We ran transition-state theory on CCSD(T)//PBE0-D3(BJ) on the gas-phase reaction Hf(NMe2)4 + H2S → Hf(NMe2)3(SH) + HNMe2 (remark: not checked against measurements; the reactants first form a complex; the barrier from the reactants' complex may be much higher) and found that its log10 of the rate per molecule in s⁻¹ under 100 Pa of the co-reactant (200 °C) is 1.8, its log10 of the rate per molecule in s⁻¹ under 100 Pa of the co-reactant (300 °C) is 1.8 and its log10 of the rate per molecule in s⁻¹ under 100 Pa of the co-reactant (400 °C) is 1.9.
We ran transition-state theory on r2SCAN-D4//PBE0-D3(BJ) on the gas-phase reaction P(OMe)3 + H2O → P(OH)(OMe)2 + MeOH (remark: not checked against measurements; the barrier from the reactants' complex may be much higher) and found that its log10 of the rate per molecule in s⁻¹ under 100 Pa of the co-reactant (200 °C) is -13.7, its log10 of the rate per molecule in s⁻¹ under 100 Pa of the co-reactant (300 °C) is -10.9 and its log10 of the rate per molecule in s⁻¹ under 100 Pa of the co-reactant (400 °C) is -9.0.
When the gas-phase reaction Co(acac)3 + H2 → CoH(acac)2 + Hacac (acac: acetylacetonato) is calculated with transition-state theory on ωB97M-V//PBE0-D3(BJ) (remark: not checked against measurements; oxidative addition wasn't searched), the log10 of the rate per molecule in s⁻¹ under 100 Pa of the co-reactant (200 °C) is -13.8, the log10 of the rate per molecule in s⁻¹ under 100 Pa of the co-reactant (300 °C) is -10.3 and the log10 of the rate per molecule in s⁻¹ under 100 Pa of the co-reactant (400 °C) is -7.9.
We ran transition-state theory on PBE0-D3(BJ) on the gas-phase reaction SiH2(NHtBu)2 + HF → SiHF(NHtBu)2 + H2 (remark: not checked against measurements; the barrier from the reactants' complex may be much higher) and found that its log10 of the rate per molecule in s⁻¹ under 100 Pa of the co-reactant (200 °C) is -8.6, its log10 of the rate per molecule in s⁻¹ under 100 Pa of the co-reactant (300 °C) is -6.7 and its log10 of the rate per molecule in s⁻¹ under 100 Pa of the co-reactant (400 °C) is -5.3.
When the gas-phase reaction SiH3(NiPr2) + H2O → SiH3(OH) + HNiPr2 is calculated with transition-state theory on CCSD(T)//PBE0-D3(BJ) (remark: not checked against measurements; the barrier from the reactants' complex may be much higher), the log10 of the rate per molecule in s⁻¹ under 100 Pa of the co-reactant (200 °C) is -7.0, the log10 of the rate per molecule in s⁻¹ under 100 Pa of the co-reactant (300 °C) is -5.5 and the log10 of the rate per molecule in s⁻¹ under 100 Pa of the co-reactant (400 °C) is -4.4.
When the gas-phase reaction SiH3(NSi2H6) + HF → SiH2F(NSi2H6) + H2 (NSi2H6: disilylamido) is calculated with transition-state theory on ωB97M-V//PBE0-D3(BJ) (remark: not checked against measurements; the barrier from the reactants' complex may be much higher), the log10 of the rate per molecule in s⁻¹ under 100 Pa of the co-reactant (200 °C) is -8.8, the log10 of the rate per molecule in s⁻¹ under 100 Pa of the co-reactant (300 °C) is -6.8 and the log10 of the rate per molecule in s⁻¹ under 100 Pa of the co-reactant (400 °C) is -5.3.
When the gas-phase reaction Zn(NMe2)2 + H2O → Zn(NMe2)(OH) + HNMe2 is calculated with transition-state theory on r2SCAN-D4//PBE0-D3(BJ) (remark: not checked against measurements; the saddle lies below the separated products; the reactants first form a complex; the barrier from the reactants' complex may be much higher), the log10 of the rate per molecule in s⁻¹ under 100 Pa of the co-reactant (200 °C) is 6.6, the log10 of the rate per molecule in s⁻¹ under 100 Pa of the co-reactant (300 °C) is 6.0 and the log10 of the rate per molecule in s⁻¹ under 100 Pa of the co-reactant (400 °C) is 5.6.
We ran transition-state theory on CCSD(T)//PBE0-D3(BJ) on the gas-phase reaction SbMe3 + NH3 → SbMe2(NH2) + CH4 (remark: not checked against measurements; the barrier from the reactants' complex may be much higher) and found that its log10 of the rate per molecule in s⁻¹ under 100 Pa of the co-reactant (200 °C) is -19.2, its log10 of the rate per molecule in s⁻¹ under 100 Pa of the co-reactant (300 °C) is -15.3 and its log10 of the rate per molecule in s⁻¹ under 100 Pa of the co-reactant (400 °C) is -12.5.
When the gas-phase reaction SiH2(NEt2)2 + NH3 → SiH(NH2)(NEt2)2 + H2 is calculated with transition-state theory on CCSD(T)//PBE0-D3(BJ) (remark: not checked against measurements; the barrier from the reactants' complex may be much higher), the log10 of the rate per molecule in s⁻¹ under 100 Pa of the co-reactant (200 °C) is -15.0, the log10 of the rate per molecule in s⁻¹ under 100 Pa of the co-reactant (300 °C) is -12.1 and the log10 of the rate per molecule in s⁻¹ under 100 Pa of the co-reactant (400 °C) is -10.1.
We ran transition-state theory on ωB97M(2)//PBE0-D3(BJ) on the gas-phase reaction ZnMe2 + NH3 → ZnMe(NH2) + CH4 (remark: not checked against measurements; the barrier from the reactants' complex may be much higher) and found that its log10 of the rate per molecule in s⁻¹ under 100 Pa of the co-reactant (200 °C) is -9.4, its log10 of the rate per molecule in s⁻¹ under 100 Pa of the co-reactant (300 °C) is -7.1 and its log10 of the rate per molecule in s⁻¹ under 100 Pa of the co-reactant (400 °C) is -5.5.
We ran transition-state theory on PBE0-D3(BJ) on the gas-phase reaction Sn(tBu)(NMe2)3 + NH3 → Sn(NH2)(NMe2)3 + isobutane (remark: not checked against measurements; the barrier from the reactants' complex may be much higher) and found that its log10 of the rate per molecule in s⁻¹ under 100 Pa of the co-reactant (200 °C) is -17.8, its log10 of the rate per molecule in s⁻¹ under 100 Pa of the co-reactant (300 °C) is -14.2 and its log10 of the rate per molecule in s⁻¹ under 100 Pa of the co-reactant (400 °C) is -11.7.
We ran transition-state theory on CCSD(T)//PBE0-D3(BJ) on the gas-phase reaction Si2Cl6 + HF → Si(SiCl3)FCl2 + HCl (remark: not checked against measurements; the barrier from the reactants' complex may be much higher) and found that its log10 of the rate per molecule in s⁻¹ under 100 Pa of the co-reactant (200 °C) is -9.3, its log10 of the rate per molecule in s⁻¹ under 100 Pa of the co-reactant (300 °C) is -7.1 and its log10 of the rate per molecule in s⁻¹ under 100 Pa of the co-reactant (400 °C) is -5.5.
We ran transition-state theory on PBE0-D3(BJ) on the gas-phase reaction AlH3(NMe3) + H2O → AlH2(OH)(NMe3) + H2 (remark: not checked against measurements; the barrier from the reactants' complex may be much higher) and found that its log10 of the rate per molecule in s⁻¹ under 100 Pa of the co-reactant (200 °C) is 0.2, its log10 of the rate per molecule in s⁻¹ under 100 Pa of the co-reactant (300 °C) is 0.7 and its log10 of the rate per molecule in s⁻¹ under 100 Pa of the co-reactant (400 °C) is 1.0.
When the gas-phase reaction Ti(NEt2)4 + H2 → TiH(NEt2)3 + HNEt2 is calculated with transition-state theory on r2SCAN-D4//PBE0-D3(BJ) (remark: not checked against measurements), the log10 of the rate per molecule in s⁻¹ under 100 Pa of the co-reactant (200 °C) is -8.6, the log10 of the rate per molecule in s⁻¹ under 100 Pa of the co-reactant (300 °C) is -6.6 and the log10 of the rate per molecule in s⁻¹ under 100 Pa of the co-reactant (400 °C) is -5.1.
When the gas-phase reaction GeF4 + H2S → GeF3(SH) + HF is calculated with transition-state theory on PBE0-D3(BJ) (remark: not checked against measurements; the barrier from the reactants' complex may be much higher), the log10 of the rate per molecule in s⁻¹ under 100 Pa of the co-reactant (200 °C) is -4.9, the log10 of the rate per molecule in s⁻¹ under 100 Pa of the co-reactant (300 °C) is -3.5 and the log10 of the rate per molecule in s⁻¹ under 100 Pa of the co-reactant (400 °C) is -2.5.
When the gas-phase reaction Sb(OEt)3 + H2O → Sb(OH)(OEt)2 + EtOH is calculated with transition-state theory on r2SCAN-D4//PBE0-D3(BJ) (remark: not checked against measurements; the barrier from the reactants' complex may be much higher), the log10 of the rate per molecule in s⁻¹ under 100 Pa of the co-reactant (200 °C) is -1.5, the log10 of the rate per molecule in s⁻¹ under 100 Pa of the co-reactant (300 °C) is -1.0 and the log10 of the rate per molecule in s⁻¹ under 100 Pa of the co-reactant (400 °C) is -0.6.
We ran transition-state theory on ωB97M(2)//PBE0-D3(BJ) on the gas-phase reaction Zr(OiPr)4 + H2O → Zr(OH)(OiPr)3 + iPrOH (remark: not checked against measurements; the saddle lies below the separated products; a structure keeps a stray imaginary mode; the reactants first form a complex; the barrier from the reactants' complex may be much higher) and found that its log10 of the rate per molecule in s⁻¹ under 100 Pa of the co-reactant (200 °C) is 1.0, its log10 of the rate per molecule in s⁻¹ under 100 Pa of the co-reactant (300 °C) is 0.9 and its log10 of the rate per molecule in s⁻¹ under 100 Pa of the co-reactant (400 °C) is 0.8.
When the gas-phase reaction In(iPr-amd) + H2O → In(OH) + HiPr-amd (iPr-amd: N,N'-diisopropylacetamidinato) is calculated with transition-state theory on PBE0-D3(BJ) (remark: not checked against measurements; the saddle lies below the separated products; the reactants first form a complex; the barrier from the reactants' complex may be much higher), the log10 of the rate per molecule in s⁻¹ under 100 Pa of the co-reactant (200 °C) is 4.1, the log10 of the rate per molecule in s⁻¹ under 100 Pa of the co-reactant (300 °C) is 3.7 and the log10 of the rate per molecule in s⁻¹ under 100 Pa of the co-reactant (400 °C) is 3.4.
We ran transition-state theory on CCSD(T)//PBE0-D3(BJ) on the gas-phase reaction PtMe2(cod) + NH3 → PtMe(NH2)(cod) + CH4 (cod: 1,5-cyclooctadiene) (remark: not checked against measurements; the barrier from the reactants' complex may be much higher) and found that its log10 of the rate per molecule in s⁻¹ under 100 Pa of the co-reactant (200 °C) is -15.8, its log10 of the rate per molecule in s⁻¹ under 100 Pa of the co-reactant (300 °C) is -12.6 and its log10 of the rate per molecule in s⁻¹ under 100 Pa of the co-reactant (400 °C) is -10.4.
When the gas-phase reaction SiF4 + H2S → SiF3(SH) + HF is calculated with transition-state theory on ωB97M-V//PBE0-D3(BJ) (remark: not checked against measurements; the barrier from the reactants' complex may be much higher), the log10 of the rate per molecule in s⁻¹ under 100 Pa of the co-reactant (200 °C) is -15.3, the log10 of the rate per molecule in s⁻¹ under 100 Pa of the co-reactant (300 °C) is -12.1 and the log10 of the rate per molecule in s⁻¹ under 100 Pa of the co-reactant (400 °C) is -9.8.
When the gas-phase reaction Ir(MeCp)(CO)2 + H2 → IrH(CO)2 + MeCpH is calculated with transition-state theory on CCSD(T)//PBE0-D3(BJ) (remark: not checked against measurements; the saddle lies below the separated products; oxidative addition wasn't searched), the log10 of the rate per molecule in s⁻¹ under 100 Pa of the co-reactant (200 °C) is -14.2, the log10 of the rate per molecule in s⁻¹ under 100 Pa of the co-reactant (300 °C) is -11.1 and the log10 of the rate per molecule in s⁻¹ under 100 Pa of the co-reactant (400 °C) is -8.9.
When the gas-phase reaction Ta(NEt2)5 + H2O → Ta(NEt2)4(OH) + HNEt2 is calculated with transition-state theory on r2SCAN-D4//PBE0-D3(BJ) (remark: not checked against measurements; the reactants first form a complex; the barrier from the reactants' complex may be much higher), the log10 of the rate per molecule in s⁻¹ under 100 Pa of the co-reactant (200 °C) is 1.7, the log10 of the rate per molecule in s⁻¹ under 100 Pa of the co-reactant (300 °C) is 1.6 and the log10 of the rate per molecule in s⁻¹ under 100 Pa of the co-reactant (400 °C) is 1.6.
We ran transition-state theory on r2SCAN-D4//PBE0-D3(BJ) on the gas-phase reaction Ta(NMe2)5 + H2O → Ta(NMe2)4(OH) + HNMe2 (remark: not checked against measurements; the reactants first form a complex; the barrier from the reactants' complex may be much higher) and found that its log10 of the rate per molecule in s⁻¹ under 100 Pa of the co-reactant (200 °C) is 3.3, its log10 of the rate per molecule in s⁻¹ under 100 Pa of the co-reactant (300 °C) is 3.0 and its log10 of the rate per molecule in s⁻¹ under 100 Pa of the co-reactant (400 °C) is 2.8.
We ran transition-state theory on r2SCAN-D4//PBE0-D3(BJ) on the gas-phase reaction Cu(dmap)2 + H2O → Cu(OH)(dmap) + Hdmap (dmap: 1-dimethylamino-2-propoxo) (remark: not checked against measurements; the saddle lies below the separated products; the barrier from the reactants' complex may be much higher) and found that its log10 of the rate per molecule in s⁻¹ under 100 Pa of the co-reactant (200 °C) is 0.2, its log10 of the rate per molecule in s⁻¹ under 100 Pa of the co-reactant (300 °C) is 1.9 and its log10 of the rate per molecule in s⁻¹ under 100 Pa of the co-reactant (400 °C) is 1.9.
We ran transition-state theory on r2SCAN-D4//PBE0-D3(BJ) on the gas-phase reaction HfI4 + H2O → HfI3(OH) + HI (remark: not checked against measurements; the barrier from the reactants' complex may be much higher) and found that its log10 of the rate per molecule in s⁻¹ under 100 Pa of the co-reactant (200 °C) is 2.0, its log10 of the rate per molecule in s⁻¹ under 100 Pa of the co-reactant (300 °C) is 2.3 and its log10 of the rate per molecule in s⁻¹ under 100 Pa of the co-reactant (400 °C) is 2.5.
We ran transition-state theory on ωB97M-V//PBE0-D3(BJ) on the gas-phase reaction Sn(hmds)2 + HF → SnF(hmds) + SiMe3(NHSiMe3) (hmds: bis(trimethylsilyl)amido) (remark: not checked against measurements; the reactants first form a complex; the barrier from the reactants' complex may be much higher) and found that its log10 of the rate per molecule in s⁻¹ under 100 Pa of the co-reactant (200 °C) is 6.0, its log10 of the rate per molecule in s⁻¹ under 100 Pa of the co-reactant (300 °C) is 5.3 and its log10 of the rate per molecule in s⁻¹ under 100 Pa of the co-reactant (400 °C) is 4.9.
When the gas-phase reaction Rh(iPr-amd)3 + NH3 → Rh(NH2)(iPr-amd)2 + HiPr-amd (iPr-amd: N,N'-diisopropylacetamidinato) is calculated with transition-state theory on ωB97M(2)//PBE0-D3(BJ) (remark: not checked against measurements; the saddle lies below the separated products; the barrier from the reactants' complex may be much higher), the log10 of the rate per molecule in s⁻¹ under 100 Pa of the co-reactant (200 °C) is -4.2, the log10 of the rate per molecule in s⁻¹ under 100 Pa of the co-reactant (300 °C) is -1.5 and the log10 of the rate per molecule in s⁻¹ under 100 Pa of the co-reactant (400 °C) is 0.4.
When the gas-phase reaction TiCp2Me2 + SiH4 → TiCp2HMe + SiH3Me is calculated with transition-state theory on PBE0-D3(BJ) (remark: not checked against measurements), the log10 of the rate per molecule in s⁻¹ under 100 Pa of the co-reactant (200 °C) is -10.6, the log10 of the rate per molecule in s⁻¹ under 100 Pa of the co-reactant (300 °C) is -8.6 and the log10 of the rate per molecule in s⁻¹ under 100 Pa of the co-reactant (400 °C) is -7.1.
When the gas-phase reaction SiH2(NMe2)2 + H2O → SiH(NMe2)2(OH) + H2 is calculated with transition-state theory on r2SCAN-D4//PBE0-D3(BJ) (remark: not checked against measurements; the barrier from the reactants' complex may be much higher), the log10 of the rate per molecule in s⁻¹ under 100 Pa of the co-reactant (200 °C) is -9.8, the log10 of the rate per molecule in s⁻¹ under 100 Pa of the co-reactant (300 °C) is -7.7 and the log10 of the rate per molecule in s⁻¹ under 100 Pa of the co-reactant (400 °C) is -6.3.
We ran transition-state theory on ωB97M(2)//ωB97M-V on the gas-phase reaction Sn(iPr-amd)2 + H2O → Sn(OH)(iPr-amd) + HiPr-amd (iPr-amd: N,N'-diisopropylacetamidinato) (remark: not checked against measurements; the saddle lies below the separated products; the reactants first form a complex; the barrier from the reactants' complex may be much higher) and found that its log10 of the rate per molecule in s⁻¹ under 100 Pa of the co-reactant (200 °C) is 1.6, its log10 of the rate per molecule in s⁻¹ under 100 Pa of the co-reactant (300 °C) is 1.6 and its log10 of the rate per molecule in s⁻¹ under 100 Pa of the co-reactant (400 °C) is 1.7.
We ran transition-state theory on CCSD(T)//PBE0-D3(BJ) on the gas-phase reaction VF4 + H2O → VF3(OH) + HF (remark: not checked against measurements; the barrier from the reactants' complex may be much higher) and found that its log10 of the rate per molecule in s⁻¹ under 100 Pa of the co-reactant (200 °C) is 0.1, its log10 of the rate per molecule in s⁻¹ under 100 Pa of the co-reactant (300 °C) is 0.6 and its log10 of the rate per molecule in s⁻¹ under 100 Pa of the co-reactant (400 °C) is 0.9.
When the gas-phase reaction ScCp3 + NH3 → ScCp2(NH2) + CpH is calculated with transition-state theory on PBE0-D3(BJ) (remark: not checked against measurements; the saddle lies below the separated products; the barrier from the reactants' complex may be much higher), the log10 of the rate per molecule in s⁻¹ under 100 Pa of the co-reactant (200 °C) is 0.7, the log10 of the rate per molecule in s⁻¹ under 100 Pa of the co-reactant (300 °C) is 1.0 and the log10 of the rate per molecule in s⁻¹ under 100 Pa of the co-reactant (400 °C) is 1.3.